DFT results

Formula & Symmetry & System & Theory & Remark & Result \\
\hline
ordered Cd$_{0.4}$Hg$_{0.2}$Zn$_{0.4}$S & Cm & - & PET-OMat-S (machine-learned potential) & - & Hill shear modulus 22.33 GPa; Young's modulus E in the Hill approximation 59.32 GPa; highest Gamma-point phonon wavenumber of the calculated cell 301.7 cm-1; mixing enthalpy with respect to Cm Hg$_{3}$Zn$_{2}$S$_{5}$ and Cm Cd$_{3}$Zn$_{2}$S$_{5}$ 0.254 meV/atom; VRH Poisson's ratio 0.328; longitudinal sound velocity v$_{l}$ (polycrystalline) 4.174 km/s \\
LiTlSe2 & I-42d & (110) surface, 6.3 Å film & DFT-LDA & - & ionization potential 5.65 eV \\
ordered Sc$_{2}$CS$_{0.5}$Se$_{0.5}$ & P$\bar{6}$m2 & (11$\bar{2}$0) surface plane, 8.6 Å thick film & DFT-LDA & - & CBM depth below vacuum 4.22 eV \\
Mn$_{2}$Ir$_{9}$Rh & P4/mmm & zinc atom occupying a rhodium lattice site (Zn$_{Rh}$), 1 in every 4 substituted & r2SCAN meta-GGA & - & lattice parameter along the a axis 3.820 Å; lattice constant c 11.49 Å; average distance from the impurity site to the 12 nearest atoms 2.719 Å; lattice volume change on a per-atom basis -0.043 % \\
divanadium phosphide & Pnma & - & r²SCAN+SOC & - & near-Fermi-level density of states (DOS, window half-width ≈ 0.4 eV) 0.749 states/eV per atom \\
Hf2WSi2 & P4/mbm & - & DFT (PBEsol) & - & wavenumber of the lowest-lying optical phonon at the Brillouin zone centre (negative if imaginary) 72.80 cm-1 \\
TbPd2Sn & Fm-3m & (110) surface, 4.7 Å film & HSE06 hybrid DFT & doubtful: it includes the strain energy of another functional's geometry & surface energy per unit area 0.91 J/m² \\
Ti$_{2}$NbRh$_{3}$ & P4/mmm & - & r2SCAN meta-GGA & - & near-Fermi-level density of states (DOS, window half-width ≈ 0.4 eV) 0.912 states/eV per atom \\
ScRu$_{2}$Bi & Fm$\bar{3}$m & (110) surface plane, 9.1 Å thick film & mBEEF & doubtful & near-Fermi-level density of states (DOS, window half-width ≈ 0.2 eV) 0.495 states/eV per atom \\
Ag$_{7}$Al & I4/mmm & (100) surface plane, 6.1 Å thick film & r²SCAN+SOC & doubtful: it includes the strain energy of another functional's geometry & surface energy per unit area 1.05 J/m² \\
Hf$_{2}$TiS$_{5}$Se & - & antimony atom occupying a hafnium lattice site (Sb$_{Hf}$) (next to 6 S) in a sheet, x_Sb = 25% & LAK & doubtful & total magnetization of the cell 0.333 Bohr magnetons; largest atomic spin magnetic moment 0.060 Bohr magnetons \\
B$_{3}$PN$_{2}$ & Cmcm & - & r²SCAN+rVV10 & - & ΔE$_{f}$ -0.71 eV per atom \\
ordered AlSb$_{0.75}$P$_{0.25}$ & P$\bar{4}$3m & - & evGW0@r²SCAN & - & calculated largest spacing between adjacent energy levels near the Fermi level 1.272 eV; calculated electronic gap between occupied and empty levels 1.272 eV \\
δ′-dititanium nitride & I4$_{1}$/amd & arsenic atom occupying a titanium lattice site (As$_{Ti}$), 1 in every 20 substituted & DFT (PBEsol) & - & substitutional energy 3.43 eV \\
rubidium uranate & I4/mmm & (100) surface plane, 4.3 Å thick film & HSE06 hybrid DFT & - & calculated energy band gap 3.72 eV \\
MgPtPd$_{2}$ & P4/mmm & lithium atom occupying a palladium lattice site (Li$_{Pd}$), 1 in every 16 substituted & r2SCAN meta-GGA & - & lattice parameter along the a axis 3.937 Å; lattice constant c 3.902 Å; average distance from the impurity site to the 12 nearest atoms 2.754 Å; lattice volume change on a per-atom basis -0.408 % \\
In3Ga2ScN6 & Pmm2 & - & r²SCANh & - & calculated energy band gap 1.72 eV \\
Sc$_{2}$ZrCoCu$_{2}$Al$_{3}$ & Amm2 & - & HSE06 hybrid DFT & - & ΔE$_{f}$ -0.43 eV per atom \\
Pt$_{2}$Pd$_{5}$ & C2/m & (001) surface plane, 6.1 Å thick film & BEEF-vdW & doubtful: it includes the strain energy of another functional's geometry & surface energy per unit area 1.55 J/m² \\
SrBi$_{2}$SnO$_{6}$ & R3 & lead atom occupying a tin lattice site (Pb$_{Sn}$), 1 in every 4 substituted & r2SCAN meta-GGA & - & lattice parameter along the a axis 6.025 Å; lattice constant c 15.11 Å; average distance from the impurity site to the 6 nearest atoms 2.211 Å; lattice volume change on a per-atom basis 1.249 % \\
ReO3-type calcium hexafluorozirconate & - & (001) surface plane, 12.8 Å thick film & WC & doubtful: it includes the strain energy of another functional's geometry & surface energy per unit area 0.29 J/m² \\
ordered NbMo$_{0.5}$W$_{0.5}$O$_{5}$ & P$\bar{4}$m2 & - & MS0 & - & near-Fermi-level density of states (DOS, window half-width ≈ 0.4 eV) 0.298 states/eV per atom; mixing enthalpy with respect to P4/nmm NbMoO$_{5}$ and P4/nmm NbWO$_{5}$ -3.061 meV/atom \\
Pb$_{8}$Te & I4/mmm & - & r2SCAN meta-GGA & - & ΔE$_{f}$ -0.02 eV per atom \\
CaSnP$_{2}$O$_{8}$ & C2/m & - & r2SCAN meta-GGA & - & atomic volume 12.6 A^3/atom \\